HSE06 predicts that the manganese-zinc pair (Mn_Ga–Zn_Ga) in α-GaN (charge 0, spin 3/2, about Cs symmetry, nucleus: Mn with 4 N at 1.81 to 1.94 Å, part of the defect and with the most spin) (remark: not checked against measurements) has a ⁵⁵Mn NQCC (eQV_zz/h) of 73.6 MHz and an asymmetry parameter η of 0.78.